{"compound": "amorphous phase of InGaZnO4 (270 K/ps quench)", "system": "O atom (bonded to 1 In and 2 Zn; to 2 In and 1 Zn without the defect; 2.15 Å from the defect) at an O vacancy (charge +2; the missing O was bonded to 2 In and 1 Zn; nearest metals Zn at 2.0 Å, In at 2.5 Å, In at 2.6 Å, Zn at 2.8 Å and Zn at 3.0 Å)", "method": "HSE06 on r2SCAN geometries", "remark": "such values missed their lab check; a learned potential made the glass; includes a lasting rearrangement of the glass", "¹⁷O quadrupolar coupling constant C_Q [MHz]": 6.35}